Calculated properties

reaction MoI4(g) + SiH4(g) → Mo(s) + SiI4(g) + 2 H2(g) | rev-vdW-DF2 (remark: this method missed its lab check, putting depositions too far uphill) | electronic reaction energy: -1.72 eV | reaction free energy with each gas at 1 bar (200 °C): -2.10 eV | reaction free energy with each gas at 1 bar (300 °C): -2.17 eV | reaction free energy with each gas at 1 bar (400 °C): -2.24 eV
CH3O overlayer on the Si-terminated (011) face of IrSi (b < a < c axis setting), supercell area of 1.57 nm² | rev-vdW-DF2 (remark: the surface itself rearranges; may be far too high, as forms that rebuild the surface were set aside) | work function (12.7 per nm²): 3.02 eV | mean Bader charge per adsorbate (12.7 per nm²): -0.76 e
amorphous hydrogenated silicon carbonitride (a-SiCN:H) containing 39 at.% hydrogen (Si36N22C28H54 model), one HCl molecule, at one supercell's bottleneck, with a closest H–H contact of 2.05 Å and its centre 0.98 Å from the nearest atom of the empty host | transition-state theory on r2SCAN+rVV10 (remark: not checked against measurements; the glass is a bond-switching model; may hold only below about 10^4 Pa; for the intact gas, which may also react with the glass; the gas reacts beyond the saddle; uncertain by an order of magnitude or more; a real film may be far more permeable) | log10 of the permeability in mol/(m s Pa) (that cell's, dilute gas, 25 °C): -44.3
Ti7Br16 (space group Pnnm) | r2SCAN+rVV10//rev-vdW-DF2 (remark: has imaginary modes; open d shells are described poorly without a U; only collinear orders in a small cell were searched) | net magnetic moment per formula unit: 0.00 μB | largest atomic moment: 1.61 μB
gas-phase electron-impact dissociative ionization SiF3(O2CH) + e⁻ → O2CH⁺ (rearranged) + SiF3 + 2e⁻ | ωB97M-V//ωB97X-D3(BJ) (remark: not checked against measurements) | thermochemical threshold energy at 0 K: 12.95 eV
bare, unpassivated (0001) surface of the α polymorph of Al2O3, I atom (bonded to Si, and to Al of the surface) of intact adsorbed SiH2I2, adsorbate coverage of 0.73 per nm² | PBEsol ΔSCF on r2SCAN+rVV10 geometries (remark: not checked against measurements; at best metastable, as a reacted form is lower) | core-level I 3d5/2 binding-energy shift (relative to I bonded to Si in gaseous SiH2I2): -1.08 eV
gaseous [NbCl5]2, name: niobium pentachloride dimer | ωB97X-D3(BJ) | zero-point energy: 0.414 eV
3C-SiC:As (F-43m, 1.56% of C sites, [As] = 7.6×10²⁰ cm⁻³), neutral dopants in a periodic supercell, undoped r2SCAN lattice parameters, without SOC | TASK on r2SCAN geometries (remark: not checked against measurements; the Fermi level is uncertain) | Fermi level above the conduction band edge: 0.415 eV
first transition state in the aqueous cleavage of the In-N bond of In(OH)2(H2O)-NHIn(OH)2(H2O) (a cluster model of InN) by H2O2 (keeping its O-O bond), 3 further explicit waters, etchant at 1 mol/L, a path on which the metal first binds the new group; at this point: In-O forms and H transfer | ωB97M-V/SMD//B3LYP-D4 | In-N Wiberg bond order (bond to the leaving group): 0.52 | intrinsic atomic orbital charge on the central In: 1.61 e | intrinsic atomic orbital charge on the leaving N: -1.01 e | In-O Wiberg bond order (forming bond): 0.07
amorphous SiO2 with 4.1 OH per nm², reaction O-[C3H9Si]* + Hf(OiPr)4 → O-Hf(OiPr)3* + [C3H9Si]OiPr (Hf(OiPr)4 = tetraisopropoxohafnium) at a full inhibitor layer of (dimethylamino)trimethylsilane (bound by SiMe3(NMe2) + H* → SiC3H9* + C2H7N; 2.8 per nm²), 1.45 nm² cell, gas at 10 Pa | transition-state theory on rev-vdW-DF2//r2SCAN+rVV10 (remark: not checked against measurements; an unconfirmed saddle; one patch of a glass that a learned potential made; the separated products may be too high; the slab has a lower form; with estimated vibrations) | log10 of the net rate per site in s⁻¹, ignoring competing reactions (150 °C): -25.6 | log10 of the net rate per site in s⁻¹, ignoring competing reactions (250 °C): -21.9 | log10 of the net rate per site in s⁻¹, ignoring competing reactions (350 °C): -19.4
amorphous Ta2O5 with 4.7 OH per nm², reaction [C4H9O3P]H* + Ru(EtCp)2 → [C4H9O3P]Ru(EtCp)* + EtCpH (Ru(EtCp)2 = bis(ethylcyclopentadienyl)ruthenium) at a full inhibitor layer of butylphosphonic acid (bound by BuPO3H2 + OH* → PC4H10O3* + H2O; 4.7 per nm²), 1.27 nm² cell, gas at 10 Pa | transition-state theory on HSE06-D3(BJ)//r2SCAN+rVV10 (remark: not checked against measurements; from a constrained structure, not a true saddle; one patch of a glass that a learned potential made; the slab has a lower form; with estimated vibrations) | Arrhenius activation energy of the reaction from the adsorbed state (250 °C): 6.35 eV | log10 of the rate constant of the reaction from the adsorbed state in s⁻¹ (250 °C): -49.1 | log10 of the reaction probability per collision (250 °C): -61.8
Pd2Si (space group #189), interstitial O (O(i)) diffusion | PBEsol on rescaled r2SCAN geometries (remark: not checked against measurements; reaching this path from the most stable site may cost more) | migration barrier for diffusion along [001] (without zero-point energy): 1.00 eV | migration barrier for diffusion along [001] (with zero-point energy from r2SCAN): 1.01 eV
dissociative (e,2e) reaction of gas-phase GaHCl leading to neutral GaCl and the H⁺ ion | B2GP-PLYP-D3(BJ)//ωB97X-D3(BJ) (remark: not checked against measurements) | thermochemical threshold energy at 0 K: 14.48 eV
aqueous cleavage of the Si-Si bond of Si(BH3⁻)(SiH3)(OH)-SiH3 (a cluster model of silicon with boron) by OH⁻, 3 additional explicit water molecules, 1 M etchant, direct pathway without an adduct, not the lowest path found | ωB97M-V/SMD//B3LYP-D4 (remark: this method missed its lab check; continuum solvation is poor at so high a charge) | Gibbs energy barrier at 25 °C (largest rise from the reactants or any minimum reached first): 75.9 kJ/mol
sinoite (Si2N2O), F–vacancy defect pair (F(O)–V(N)), q = -2 | r2SCAN | Bader charge of N (one atom 4.0 Å from the defect's centre): -2.30 e | Bader charge of O (one atom 4.3 Å from the defect's centre): -1.64 e | Bader charge of N (one atom 4.5 Å from the defect's centre): -2.24 e | Bader charge of O (one atom 4.5 Å from the defect's centre): -1.65 e
O-vacancy defect near the interface of an amorphous HfO2 film on amorphous Al2O3, 0.9 Å into the amorphous Al2O3 from interface 1, total charge +2, reaction: H in the O vacancy + H on a nearby anion → the vacancy + H2 | HSE06 (remark: one path at one site in one model; not checked against measurements) | reverse barrier: 2.09 eV
otherwise bare Si(001)-(2×1) strained +3.0% in plane, reaction SiH2* → SiH* + H* (decomposition of an adsorbed fragment; the group's H moves to a surface Si atom that is bonded to its site) bridging neighbouring atoms of two dimers in one row (Si and Si), 2.51 nm² supercell | rev-vdW-DF2//r2SCAN+rVV10 (remark: r2SCAN+rVV10 missed its lab check on barriers; a bare dimer is flat rather than buckled in some state; a state with two lone dangling bonds may have a lower, spin-polarized form; its electronic state is in doubt; on this stretched face a flat dimer may be lower; the reference surface isn't in its lowest form) | activation barrier (from the start of the path): 0.62 eV | reverse barrier: 0.60 eV | overall barrier (largest rise from any state to a later one): 0.74 eV
Ge(100)(2×1) with two Cl atoms per dimer (one on each Ge), etch step (*Ge)2(*GeCl)GeCl + HF(g) → (*Ge)2GeClF + *GeHCl (HF breaking the Ge-Ge dimer bond), cell area 1.28 nm² | r2SCAN+rVV10 (remark: its k-points omit Γ, so the gap may be too wide) | highest occupied level of the slab (before the step, relative to vacuum): -6.41 eV | lowest unoccupied level of the slab (before the step, relative to vacuum): -5.10 eV
InP (space group #186), I2-type BSF on (0001), periodic images 48 Å apart | HSE06 on r2SCAN geometries (remark: a shift away from the gap comes only from the repetition) | theoretical band gap narrowing: 0.013 eV | valence band edge relative to the perfect crystal's: -0.004 eV | conduction band edge relative to the perfect crystal's: -0.017 eV
clean Si0.5Ge0.5(001)-(2×1) surface, reaction GeH4(g) → GeH3* + H* (dissociative adsorption) at the two atoms of one dimer (bare Si and bare Si), 2.46 nm² supercell | transition-state theory on r2SCAN+rVV10 (remark: this method missed its lab check on barriers; one random arrangement of the alloy) | log10 of the rate constant of crossing the barrier in s⁻¹ (from the adsorbed state, 800 °C): 10.7 | log10 of the rate constant of crossing the barrier in s⁻¹ (from the adsorbed state, 1000 °C): 10.9
polar orthorhombic (Pca21) ZrO2, (101) film at +1% biaxial strain | r2SCAN+rVV10 | effective coordination number of Zr: 6.7 | mean bond length of Zr: 2.153 Å | effective coordination number of O: 3.4 | mean bond length of O: 2.152 Å
AlN(10-10), with one NH2 on each top Al and one H on each top N, after adsorbing 6.5 HF per nm², reaction HF(g) → HF(surface, split or whole), 0.93 nm² supercell | HSE06//r2SCAN+rVV10 (remark: not checked against measurements) | mean reaction energy (from zero up to this coverage): -1.51 eV | mean reaction energy (from 4.3 per nm² up to this coverage): -1.45 eV
a free-standing (111) film of 5 cation layers cut from non-polar orthorhombic (Pbcn) Hf0.5Zr0.5O2, indexed on a 4.9 × 5.7 × 5.2 Å cell, Hf and Zr in alternate planes, at +1.5% biaxial strain, bare | r2SCAN+rVV10 (remark: not checked against measurements) | effective coordination number in cation layer 1 (counted from the face with the higher vacuum level): 4.8 | effective coordination number in cation layer 2 (counted from the face with the higher vacuum level): 5.8 | effective coordination number in cation layer 3 (counted from the face with the higher vacuum level): 5.8 | effective coordination number in cation layer 4 (counted from the face with the higher vacuum level): 5.8 | effective coordination number in cation layer 5 (counted from the face with the higher vacuum level): 4.8
gas-phase reaction Ru(C2H5)Cp(CO) + Si(OH)2(OSiH3)2 → RuH(OSi(OH)(OSiH3)2)(C2H5)Cp(CO), second reactant: a molecular model of a geminal silanol; surface modeled: silica | ωB97M-V//ωB97X-D3(BJ) | Eckart tunneling factor at the highest transition state (100 °C): 2.5 | Eckart tunneling factor at the highest transition state (200 °C): 1.7 | Eckart tunneling factor at the highest transition state (300 °C): 1.4 | Eckart tunneling factor at the highest transition state (400 °C): 1.3
Ir(111)-(2×2) with 0.25 ML of O in fcc sites, O atom (in OH; bonded to H, and to Ir of the surface) of reacted acetic acid (split into C2H3O (on Ir and O) and OH (on Ir)), adsorbate coverage of 0.98 per nm² | RPBE ΔSCF on r2SCAN+rVV10 geometries (remark: not checked against measurements; other products may be lower) | core-level O 1s binding-energy shift (relative to O bonded to H and C in gaseous AcOH, after adding the adsorbate-free surface's work function): -4.91 eV
O at the (3 -4 0)/(2 -11 10) Σ75 asymmetric GB (52.2°) of fcc Rh, lowest-energy structure located, 5.54 solutes per nm² | r2SCAN (remark: the solute changed the boundary's structure) | shortest O-Rh distance: 1.98 Å | mean Bader charge of the O solute atoms: -0.88 e | mean Voronoi volume of the O solute atoms: 12.1 Å³
Cu_W substitutional defect in amorphous Ta40W35Si25, mean value over the sites sampled | RPBE on r2SCAN geometries (remark: not checked against measurements; a learned potential made the glass; only 2 sites gave a value) | substitution energy (against bulk Cu and bulk W): 0.19 eV
amorphous Hf2Si2O5N2 network, reaction Hf-O + H2O → Hf-OH + H-O of one molecule with one Hf-O bond, at one 2.11 Å bond picked as typical, with the attacked Hf bonded to 4 O and 2 N, and the leaving O to 1 Si and 2 Hf at angles of 97° and 100° to the bond, with the molecule beside it, before it reacts | r2SCAN+rVV10 (remark: a learned potential made the glass; other bonds change too) | Bader charge of the attacked Hf: 2.53 e | Bader charge of the leaving O: -1.47 e | Bader charge of the molecule's O: -1.32 e | Bader charge of the transferred H: 0.66 e
amorphous InGaZnO4 quenched at 3 K/ps, O atom (bonded to 1 Ga and 3 Zn; 3.77 Å from the defect) at interstitial H (charge -1; as a hydroxyl; nearest metals Zn at 2.3 Å, Zn at 2.5 Å, In at 2.6 Å, In at 2.6 Å and Ga at 3.0 Å) | HSE06 on r2SCAN geometries (remark: such values missed their lab check; a learned potential made the glass; it may ionize in a larger cell; metals trap two of the electrons, and in HSE06 such forms are almost never as stable as charge +1) | quadrupole coupling C_Q of ¹⁷O: 3.12 MHz
O vacancy near the interface of HfO2 on SiO2 on Si(001), 2.1 Å into the amorphous SiO2 from interface 2, the first interface of SiO2 with HfO2, at a site bonded to 2 Si | HISS (remark: one site in one model; includes a wider rearrangement of the stack; the same calculation in HSE06 missed its lab check) | transition level above valence band of Si (+2/0): 0.05 eV
HfF4 on amorphous Si3N4 (4.3 NH2 and 4.3 NH per nm²), adsorbed without dissociation, 0.86/nm² | r2SCAN+rVV10 (remark: one small patch, and a learned potential made the glass; the surface is metastable, as it has a lower form) | net Bader charge on the adsorbate: -0.20 e | vacuum level shift on adsorption: 1.43 eV
the gas-phase reaction WO2(NH2)2 → WO2(NH2) + NH2 | PBE0-D3(BJ) (remark: not checked against measurements) | bond dissociation enthalpy at 298 K: 411.0 kJ/mol | reaction entropy at 298 K and 1 bar: 171 J/(mol K)